According to HSE06, Ag$_5$Cu(010) (Amm2) (film 4.2 angstroms in thickness) has an electronic DOS in a window of about ±0.2 eV centered on the Fermi energy of 0.238 states/eV per atom. According to LDA, Y$_2$Cu$_2$Ga(010) (C2/c) (film 8.1 angstroms in thickness) has an electronic DOS in a window of about ±0.2 eV centered on the Fermi energy of 0.896 states/eV per atom. According to HSE06, the (100) surface of EuPtGe3 (I4mm) (6.7 Å film) has an electronic DOS in a window of about ±0.2 eV centered on the Fermi energy of 0.315 states/eV per atom, a spin polarization ratio near the Fermi energy of 12.02 % and a largest on-site spin moment of 6.950 μ_B. According to MS-B86bl, TaNb2Si6 (C222) has an electronic DOS in a window of about ±0.2 eV centered on the Fermi energy of 0.362 states/eV per atom. At the r2SCAN level, Ni$_3$AuInBi(11$\bar{2}$0) (P3m1) (film 8.8 angstroms in thickness) shows an electronic DOS in a window of about ±0.2 eV centered on the Fermi energy of 0.675 states/eV per atom. According to rev-vdW-DF2, β-niobium hemicarbide(11$\bar{2}$0) (P$\bar{3}$1m) (film 10.8 angstroms in thickness) has an electronic DOS in a window of about ±0.2 eV centered on the Fermi energy of 0.678 states/eV per atom. At the HSE06 level, D019 WIr$_3$(10$\bar{1}$1) (P6$_3$/mmc) (film 6.4 angstroms in thickness) (remark: doubtful) shows an electronic DOS in a window of about ±0.2 eV centered on the Fermi energy of 0.690 states/eV per atom. At the WC level, LaNi$_4$Zn$_2$(101) (I4/mmm) (film 11.7 angstroms in thickness) shows an electronic DOS in a window of about ±0.2 eV centered on the Fermi energy of 0.684 states/eV per atom. At the r²SCAN+SOC level, SrPtZn (P$\bar{6}$2m) shows an electronic DOS in a window of about ±0.2 eV centered on the Fermi energy of 0.260 states/eV per atom. According to HSE06, IrIn(010) (C2/m) (film 6.7 angstroms in thickness) has an electronic DOS in a window of about ±0.2 eV centered on the Fermi energy of 0.417 states/eV per atom. At the vdW-DF3-opt1 level, a (11$\bar{2}$0)-oriented slab of AuBi$_2$As (film thickness ~10 Å, plane indexed on the ordered lattice) (remark: doubtful) shows an electronic DOS in a window of about ±0.2 eV centered on the Fermi energy of 0.441 states/eV per atom. At the r2SCAN level, the (10-11) surface of Pt3Te2 (R32) (14.1 Å film) shows an electronic DOS in a window of about ±0.2 eV centered on the Fermi energy of 0.389 states/eV per atom. According to LDA (VWN), Mg$_2$NiCu(110) (Fm$\bar{3}$m) (film 8.7 angstroms in thickness) has an electronic DOS in a window of about ±0.2 eV centered on the Fermi energy of 0.501 states/eV per atom. According to r2SCAN, Nb$_2$NiAl$_3$(10$\bar{1}$0) (P6$_3$/mmc) (film 13.3 angstroms in thickness) has an electronic DOS in a window of about ±0.2 eV centered on the Fermi energy of 0.507 states/eV per atom. At the r²SCAN+D3(BJ) level, La$_2$NTe (P4/nmm) shows an electronic DOS in a window of about ±0.2 eV centered on the Fermi energy of 0.462 states/eV per atom. At the r2SCAN level, Sr$_2$Ag(001) (Pnma) (film 11.1 angstroms in thickness) shows an electronic DOS in a window of about ±0.2 eV centered on the Fermi energy of 0.681 states/eV per atom.